Simulation summary

compound; symmetry; system; method; result; measured
ZnTe; R-3m; -; HSE06+D3(BJ); "calculated direct band gap 1.522 eV; hole effective mass (harmonic mean over directions) 0.292 m_0"; ZnTe (F-43m): band gap = 2.3 eV (300 K), hole mass = 0.6 m_e (300 K)
Na2InBiI6; R3; (0001) in-plane biaxial strain of +1%; B3PW91; calculated direct band gap 2.718 eV; -